Simulation summary

| crystal | space group | case | method | remark | computed minimum direct energy gap [eV] |
|---|---|---|---|---|---|
| BeZn₂PbTe₄ | No. 111 | - | r²SCAN+SOC | doubtful: the gap is so narrow that the bands may be crossed or inverted | 1.168 |
| Al₂BAs₃ | No. 156 | +1% biaxial strain parallel to (0001) | B3PW91 | - | 1.537 |